Calculated properties

Ni15Zn4Ge in P4/mmm
functional: r2SCAN meta-GGA
lowest E_f (antisite pair): -0.09 eV